Simulation summary

the homogeneous gas reaction in which CuCl oxidatively adds SiH₂Cl₂ to afford CuH(SiHCl₂)Cl was studied in ωB97X-D3(BJ) (remark: a species has a lower, rearranged form; the path may end in a higher isomer of the product; a species is a high-lying triplet, not what would really form), where its 298 K reaction entropy at 1 bar equals -105.4 J/(mol K) and its vibrational zero-point term in ΔrH equals -7.6 kJ/mol.

the gas-phase dissociative ionization e⁻ + Ni(CO)3(PMe3) → Ni(CO)2(PMe3) + CO⁺ + 2 e⁻ was studied in r²SCAN-D4//ωB97X-D3(BJ) (remark: not checked against measurements), where its minimum energy thermochemically required for the reaction at 0 K equals 15.43 eV.

Within r²SCAN+rVV10, the pristine monoclinic ZrO₂(1̄11) slab after swapping 3.0 O atoms per nm² for 2 F atoms each (in-plane supercell area: 1.33 nm2) is found to have a broken back-bond count per simulation cell of 0.0.

CCHO adsorbed on the Ru (0001) facet was studied in r²SCAN+rVV10//rev-vdW-DF2 (remark: the same calculation in rev-vdW-DF2 missed its lab check), where its E_f [CH₄(g)/H₂O(g)/H₂(g) reference] equals 2.54 eV.

Within RPBE//rev-vdW-DF2, CH₃CO(ads) → CH₃(ads) + CO(ads) on Pt(111) (remark: not checked against measurements) is found to have a reaction energy with each species adsorbed separately of -0.55 eV.

the second transition state in the aqueous oxidation of the Si-Si bond of SiF2-Si on an edge of a ten-atom cage cut from silicon and capped with H, as on a (100) face (a cluster model of silicon) by HO2⁻ (3 further explicit waters, etchant at 1 mol/L, multistep oxidation; at this point: Si-O forms, Si-Si breaks, O-O breaks and H transfer) was studied in B3LYP-D4/C-PCM, where its length of the Si–Si bond to the leaving group equals 2.514 angstrom and its magnitude of the imaginary vibrational frequency equals 396 cm^-1.

Within LAK on r²SCAN geometries, a Ga atom (bonded to 4 O; 3.37 Å from the defect) at an O vacancy (charge +2; the missing O was bonded to 3 Ga; nearest metals Ga at 2.0 Å, Ga at 2.1 Å, Ga at 2.2 Å, Zn at 2.7 Å and Zn at 3.1 Å) in amorphous In-Ga-Zn oxide (In:Ga:Zn = 1:2:1) (remark: such values missed their lab check; a learned potential made the glass) is found to have a ⁷¹Ga C_Q of -10.5 MHz.

CaH⁺ → Ca⁺ + H in the gas phase was studied in ωB97M-V//ωB97X-D3(BJ) (remark: not checked against measurements), where its dissociation energy D_0 equals 2.28 eV.

Within PBEsol + non-self-consistent spin-orbit coupling on rescaled r²SCAN geometries, a free-standing 1.2 nm diameter [100] nanowire of PtAl (space group P213) (38 atoms per repeat, as Al19Pt19) is found to have a N(EF) of 0.386 states/(eV atom).

Within HSE06 ΔSCF on r²SCAN+rVV10 geometries, a C atom (bonded to 3 H and C) of intact adsorbed HNEtMe on amorphous Al₂O₃ with a surface OH density of 7.2 nm⁻² (surface coverage 0.90 nm⁻²) (remark: one small patch, and a learned potential made the glass; the surface is metastable, as it has a lower form) is found to have a binding energy Eb of the carbon 1s level with respect to the vacuum level of the surface without adsorbates (calibrated to one measured line) of 290.66 eV.

a rutile TiO₂ supercell (8 formula units) containing 1 oxygen vacancy and 2 Al substituting for Ti (lowest arrangement found, (101) film strained 50% of the way to the lattice of MoO2, space group P1) was studied in PBEsol (remark: not checked against measurements), where its lowest zone-centre optical mode frequency (23-atom cell, LO–TO splitting neglected) equals 86 cm^-1 and its maximum optical phonon frequency at Γ (23-atom cell, LO–TO splitting neglected) equals 838 cm^-1.

the gas-phase reaction Hf(N(CH3)2)3Cp + SiH(NH2)3 → HfH(N(CH3)2)2Cp + Si(NH2)3(N(CH3)2) (second reactant: a molecular model of a hydride on nitride; surface modeled: silicon nitride) was studied in transition-state theory with Eckart tunneling on ωB97M-V//ωB97X-D3(BJ) (remark: not checked against measurements), where its high-pressure-limit log₁₀(reaction efficiency per collision) at 100 °C equals -11.9, its high-pressure-limit log₁₀(reaction efficiency per collision) at 200 °C equals -11.2, its high-pressure-limit log₁₀(reaction efficiency per collision) at 300 °C equals -10.8 and its high-pressure-limit log₁₀(reaction efficiency per collision) at 400 °C equals -10.4.

one Zn adatom on pseudomorphic 2 ML Zn/Cu(111) was studied in transition-state theory on r²SCAN+rVV10 (remark: not checked against measurements; the added element's arrangement is assumed; only a scale, as the barrier is under 3 kT), where its single-path hopping rate in the most favorable direction at 25 °C equals 5e+11 s⁻¹, its single-path hopping rate in the most favorable direction at 100 °C equals 5.3e+11 s⁻¹, its single-path hopping rate in the most favorable direction at 250 °C equals 5.7e+11 s⁻¹ and its single-path hopping rate in the most favorable direction at 400 °C equals 5.9e+11 s⁻¹.

A Zn atom (with a share of the trapped electrons; neighbours O at 2.02, 2.04 and 2.19 Å; nearest metal Ga at 2.64 Å; 1.73 Å from the defect) at an O vacancy (charge 0; the missing O was bonded to 1 In, 2 Ga and 1 Zn; nearest metals Ga at 1.5 Å, Zn at 1.7 Å, Ga at 2.4 Å, In at 2.5 Å and In at 3.5 Å) in amorphous InGaZnO₄ cooled from the melt at 270 K/ps was studied in r2SCAN (remark: such values missed their lab check; a learned potential made the glass), where its zinc-67 quadrupolar coupling C_Q equals 19.0 MHz and its quadrupolar asymmetry parameter ηQ equals 0.45.

Within CCSD(T) with measured sublimation enthalpies, the reaction Ir(EtCp)(cod)(g) + 30 H2O(g) → Ir(s) + 15 CO2(g) + 81/2 H2(g) (cod: 1,5-cyclooctadiene) is found to have a change in enthalpy on reaction, ΔH, at 298 K of 13.55 eV.

a Si vacancy near the interface of pseudomorphic Si0.5Ge0.5 on Si(001) (3.4 Å into the Si from interface 1, at a site bonded to 4 Si) was studied in HSE06 (remark: one site in one model; this method missed its lab check), where its disproportionation energy U_eff for 2 D^q → D^(q+1) + D^(q−1), q = +1 equals 0.10 eV.